Simulation summary

1. BN (F-43m), interstitial As, charge +3, no free-carrier scattering, 1e20 defects/cm³: HSE06 (partly with r2SCAN force constants) + T-matrix and Boltzmann transport (remark: the same calculation in r2SCAN missed its lab check on dopants that give free carriers; the defect's scattering is probably a little low) lattice thermal conductivity reduction at 300 K 73 %, increase in thermal resistivity at 300 K 3.1 m K/kW
2. diamond (carbon), B_i center, charge +1, no free-carrier scattering, 1e20 defects/cm³: r2SCAN + T-matrix and Boltzmann transport (remark: this method missed its lab check on dopants that give free carriers) lattice thermal conductivity reduction at 300 K 76 %, increase in thermal resistivity at 300 K 1.3 m K/kW
3. sapphire (aluminum(III) oxide), Cd_Al center, charge -1, no free-carrier scattering, 1e20 defects/cm³, averaged over directions: PBEsol (partly with r2SCAN force constants) + T-matrix and Boltzmann transport (remark: the same calculation in r2SCAN missed its lab check on dopants that give free carriers; the defect's scattering is probably a little low; may not be converged in the phonon mesh) lattice thermal conductivity reduction at 300 K 28 %, increase in thermal resistivity at 300 K 11 m K/kW
4. 3C-SiC (F-43m), Fe on Si's site, charge -1, 5 unpaired electrons, no free-carrier scattering, 1e20 defects/cm³: HSE06 (partly with r2SCAN force constants) + T-matrix and Boltzmann transport (remark: the same calculation in r2SCAN missed its lab check on dopants that give free carriers; the defect's scattering is probably a little low; leaves out scattering by the defect's spin or reorientation; may not be converged in the phonon mesh) lattice thermal conductivity reduction at 300 K 50 %, increase in thermal resistivity at 300 K 1.8 m K/kW